Calculations on Ca2N (Fd-3m) with r2SCAN yield a T_vis (daylight, 200 nm thick film) of 8 %.
Calculations on BaFe2As2 (I4/mmm) with r2SCAN yield a T_vis (daylight, 200 nm thick film) of 0.0 %, a R at 633 nm of 46 %, a localised surface plasmon Q factor (−ε1/ε2) for 633 nm light of 0.00 and a reflectance contrast between polarisations at 633 nm of 9 points.